Computed values

trigonal C2 N1 Ta1 Ti2 (#156) was studied in MACE-MPA-0 (machine-learned potential), where its G_Hill equals 183.3 GPa, its Young's modulus E in the Hill approximation equals 453.1 GPa, its elastic stiffness constant C11 equals 541.8 GPa, its elastic stiffness constant C12 equals 162.5 GPa, its elastic stiffness constant C13 equals 172.2 GPa and its elastic stiffness constant C33 equals 476.7 GPa. triclinic ordered BaSrTiSe2.5S1.5 (#1) was studied in MACE-MPA-0 (machine-learned potential), where its G_Hill equals 12.73 GPa, its Young's modulus E in the Hill approximation equals 32.97 GPa, its ω_max(Γ) of the simulation cell equals 427.6 cm⁻¹, its energy of mixing ΔE_mix (reference states: BaSrTiS4 and BaSrTiSe4, both in space group P21/m) equals -11.63 meV/atom, its VRH Poisson's ratio equals 0.295 and its speed of sound (longitudinal, polycrystalline) equals 3.312 km s⁻¹. RhAuSn2 (P-3m1) was studied in MACE-MPA-0 (machine-learned potential), where its G_Hill equals 28.45 GPa, its Young's modulus E in the Hill approximation equals 77.99 GPa, its elastic stiffness constant C11 equals 124.2 GPa, its elastic stiffness constant C12 equals 90.28 GPa, its elastic stiffness constant C13 equals 71.08 GPa and its elastic stiffness constant C33 equals 199.4 GPa. tetragonal Hf1 N2 Zn1 (#141) was studied in PET-OMat-S (machine-learned potential), where its G_Hill equals 89.92 GPa, its Young's modulus E in the Hill approximation equals 231.2 GPa, its energy relative to the P3m1 phase equals 69.97 meV/atom, its VRH Poisson's ratio equals 0.285, its speed of sound (longitudinal, polycrystalline) equals 5.546 km s⁻¹ and its S-wave velocity of the polycrystalline material equals 3.040 km s⁻¹. Within MACE-MPA-0 (machine-learned potential), TaCoRh2 (P4/mmm) is found to have a G_Hill of 136.5 GPa, a Young's modulus E in the Hill approximation of 350.4 GPa, an elastic stiffness constant C11 of 397.0 GPa, an elastic stiffness constant C12 of 189.1 GPa, an elastic stiffness constant C13 of 209.1 GPa and an elastic stiffness constant C33 of 428.0 GPa. MgIr2ZnGa2 (P-3m1) was studied in PET-MAD-S 1.6 (machine-learned potential), where its G_Hill equals 53.13 GPa, its Young's modulus E in the Hill approximation equals 142.0 GPa, its elastic stiffness constant C11 equals 264.8 GPa, its elastic stiffness constant C12 equals 112.9 GPa, its elastic stiffness constant C13 equals 89.37 GPa and its elastic stiffness constant C33 equals 207.0 GPa. orthorhombic Al1 La3 Tl2 Y3 Zn3 (#44) was studied in MACE-MPA-0 (machine-learned potential), where its G_Hill equals 22.78 GPa, its Young's modulus E in the Hill approximation equals 59.59 GPa, its VRH Poisson's ratio equals 0.308, its speed of sound (longitudinal, polycrystalline) equals 3.463 km s⁻¹, its S-wave velocity of the polycrystalline material equals 1.825 km s⁻¹ and its elastic Debye temperature θD equals 203.5 K. Within PET-OMAD-S (machine-learned potential), tetragonal In1 Mg5 (#123) is found to have a G_Hill of 17.36 GPa, a Young's modulus E in the Hill approximation of 45.50 GPa, an elastic stiffness constant C11 of 67.06 GPa, an elastic stiffness constant C12 of 24.10 GPa, an elastic stiffness constant C13 of 29.06 GPa and an elastic stiffness constant C33 of 62.04 GPa. Within GGA-PBEsol, tetragonal Ga2 Sn1 Te1 (#122) is found to have a G_Hill of 23.46 GPa, a Young's modulus E in the Hill approximation of 59.53 GPa, an elastic stiffness constant C11 of 63.93 GPa, an elastic stiffness constant C12 of 33.54 GPa, an elastic stiffness constant C13 of 31.48 GPa and an elastic stiffness constant C33 of 65.04 GPa. orthorhombic Co2 Ta3 W1 (#42) was studied in MACE-MPA-0 (machine-learned potential), where its G_Hill equals 83.00 GPa, its Young's modulus E in the Hill approximation equals 225.6 GPa, its VRH Poisson's ratio equals 0.359, its speed of sound (longitudinal, polycrystalline) equals 4.947 km s⁻¹, its S-wave velocity of the polycrystalline material equals 2.321 km s⁻¹ and its elastic Debye temperature θD equals 314.2 K. Within PET-OMat-S (machine-learned potential), hexagonal Mo1 Ni1 Rh1 (#194) is found to have a G_Hill of 38.02 GPa, a Young's modulus E in the Hill approximation of 108.3 GPa, an elastic stiffness constant C11 of 318.7 GPa, an elastic stiffness constant C12 of 283.7 GPa, an elastic stiffness constant C13 of 127.3 GPa and an elastic stiffness constant C33 of 444.3 GPa. NaInI4 (I-4) was studied in MACE-MPA-0 (machine-learned potential), where its G_Hill equals 2.25 GPa, its Young's modulus E in the Hill approximation equals 5.83 GPa, its elastic stiffness constant C11 equals 5.96 GPa, its elastic stiffness constant C12 equals 3.01 GPa, its elastic stiffness constant C13 equals 4.29 GPa and its elastic stiffness constant C33 equals 9.88 GPa. Within SevenNet-l3i5 (machine-learned potential), Mg2ZnCdSn2O8 (Imm2) is found to have a G_Hill of 52.97 GPa, a Young's modulus E in the Hill approximation of 139.8 GPa, a VRH Poisson's ratio of 0.319, a speed of sound (longitudinal, polycrystalline) of 5.987 km s⁻¹, a S-wave velocity of the polycrystalline material of 3.085 km s⁻¹ and an elastic Debye temperature θD of 441.8 K. tetragonal Ca1 S2 Sn1 (#123) was studied in PET-MAD-S 1.6 (machine-learned potential), where its G_Hill equals 30.07 GPa, its Young's modulus E in the Hill approximation equals 76.90 GPa, its elastic stiffness constant C11 equals 98.41 GPa, its elastic stiffness constant C12 equals 52.26 GPa, its elastic stiffness constant C13 equals 23.15 GPa and its elastic stiffness constant C33 equals 126.7 GPa. monoclinic Ba1 Ca2 O6 Sr3 (#12) was studied in rigid-ion Morse (force field), where its G_Hill equals 43.43 GPa, its Young's modulus E in the Hill approximation equals 110.4 GPa, its ω_max(Γ) of the simulation cell equals 472.5 cm⁻¹, its VRH Poisson's ratio equals 0.271, its speed of sound (longitudinal, polycrystalline) equals 5.339 km s⁻¹ and its S-wave velocity of the polycrystalline material equals 2.993 km s⁻¹. LaNiAuGa (R3m) was studied in SevenNet-0 (machine-learned potential), where its G_Hill equals 26.35 GPa, its Young's modulus E in the Hill approximation equals 72.38 GPa, its elastic stiffness constant C11 equals 141.3 GPa, its elastic stiffness constant C12 equals 87.00 GPa, its elastic stiffness constant C13 equals 75.79 GPa and its elastic stiffness constant C33 equals 110.9 GPa.